Mg at Hf's lattice site in an m-HfO2(010) stack between TiN(001) electrodes, excess O 7.5 nm⁻² (interface #1, 3.1 Å from the electrode's outermost atomic layer, in the monoclinic phase of HfO2, CN = 7 (O), 9.4×10¹³/cm²) was studied in HSE06 hybrid DFT (remark: one site in one model; includes a wider rearrangement of the stack; far spins add noise; a hybrid's energy for a metal is a doubtful reference; not checked against measurements), where its formation energy at the electrode Fermi level, referenced to hcp Mg and hcp Hf equals 3.09 eV.